Calculated properties

| compound | system | functional | computed maximum gap around the Fermi energy [eV] | computed occupied-unoccupied gap [eV] |
|---|---|---|---|---|
| ZrSeTe | I substituting for Se in a sheet, 1 in 12 | HSE06 | 0.406 | 0.000 |